DFT results

1. RuCoTa (space group P6_3/mmc): HISS volume per atom 13.3 A^3/atom
2. Zr3O (space group R-3c), +2.25% strain along [11-20], no Poisson relaxation: SCAN+rVV10 density of states within about 0.2 eV of the Fermi energy 0.410 states/eV per atom
3. SnCu2Pd2 (space group C2/m): DFT-HSE06 calculated electronic band gap 0.00 eV
4. CdCu2O4 (space group I4_1/a), +3% (001) biaxial strain: DFT (LDA) calculated E_g^dir 0.284 eV